Calculated properties

UHg₂ [P6/mmm] was studied in LDA, where its net magnetic moment equals 1.0 μB/atom.

Within BEEF-vdW, Ca₂Cr₃O₈ [C2/m] is found to have a net magnetic moment of 0.5 μB/atom.

Within PBEsol, a (110) slab of Fe₄Al₃Si [P4/mmm] (4.0 Å thin film) is found to have a net magnetic moment of 0.9 μB/atom.

Within r2SCAN, a sheet of Fe2Ga2S5 [P63/mmc] (2 layers) (remark: not the ground state) is found to have a net magnetic moment of 0.9 μB/atom.

A (100) slab of NpFe₂Si₂ [I4/mmm] (3.9 Å thin film) was studied in LDA, where its net magnetic moment equals 0.2 μB/atom.

Within HSE06, a (010) slab of TaCo₆Al₅ [Cmmm] (6.1 Å thin film) is found to have a net magnetic moment of 0.5 μB/atom.

Within MS-PBEl, MoGaO₄ [I4₁md] is found to have a net magnetic moment of 0.2 μB/atom.

Mo2Br7Cl [Cm] was studied in rVV10, where its net magnetic moment equals 0.2 μB/atom.

A (0001) slab of Rh₂Co (~13 Å thick ({111} of the parent cubic lattice), outermost Rh replaced by Ir) was studied in r2SCAN, where its net magnetic moment equals 0.7 μB/atom.

Within HSE06, a (110) slab of MnNi₂Ga₃ [P4/mmm] (7.7 Å thin film) is found to have a net magnetic moment of 0.6 μB/atom.

The (110) surface of BaVSn2F8 [P-1] (10.4 Å film) was studied in vdW-DF2 (remark: doubtful: the k-mesh, or the interpolation on it, may be too coarse), where its net magnetic moment equals 0.2 μB/atom.

A (110) slab of MnNi₂Al₃ (about 8 Å thick, with indium in place of the outermost aluminum) was studied in r2SCAN, where its net magnetic moment equals 0.5 μB/atom.

The (010) surface of NdO2 [C2/m] (6.0 Å film) was studied in PBEsol, where its net magnetic moment equals 0.9 μB/atom.

The (11-20) surface of Ru2Co [P-6m2] (4.0 Å film) was studied in BLYP, where its net magnetic moment equals 0.7 μB/atom.

A freestanding sheet of Nb₃ReSe₈ [Cm] (2-layer slab) was studied in HSEsol, where its net magnetic moment equals 0.2 μB/atom.

A (10-11) slab of CoPt₄ (~7 Å thick ({733} of the parent cubic lattice), outermost Pt replaced by Ir) was studied in mBEEF, where its net magnetic moment equals 0.6 μB/atom.

A (100) slab of Co₂PtNi [I4/mmm] (3.6 Å thin film) was studied in LDA+SOC, where its net magnetic moment equals 1.2 μB/atom.

Within LDA+U, a (010) slab of MnZnF₄ [P2₁/c] (9.6 Å thin film) (remark: not the ground state) is found to have a net magnetic moment of 0.8 μB/atom.

A (101) slab of TiAu₂ [I4/mmm] (15.8 Å thin film) was studied in r2SCAN+D3(BJ)-ATM, where its net magnetic moment equals 0.2 μB/atom.

Within LDA, UCuGe [P-6m2] is found to have a net magnetic moment of 0.7 μB/atom.

Sc₂FeC₂ [C2/m] was studied in HSE06, where its net magnetic moment equals 0.4 μB/atom.

Within r2SCAN, Dy2IrRu3Si4 [C222] is found to have a net magnetic moment of 1.0 μB/atom.

Within r2SCAN, NiGaSi₂O₆ [R3] is found to have a net magnetic moment of 0.1 μB/atom.

Within HSE06, a (110) slab of nickel diphosphate (Ni₂P₂O₇) [C2/m] (9.9 Å thin film) (remark: not the ground state) is found to have a net magnetic moment of 0.4 μB/atom.